| formula | space group | functional | calculated band gap [eV] |
|---|---|---|---|
| Li3Al2GaO6 | C2/m, monoclinic | GW (G0W0@PBE) | 5.07 |